According to MS0, sodium lithium tin oxide (Na₃LiSn₂O₆) [P1, No. 1] (remark: doubtful: it includes the strain energy of another functional's geometry) has an excess enthalpy over a mechanical mixture of C2/c Na₂SnO₃ and C2/c Li₂SnO₃ of 18.95 meV atom⁻¹.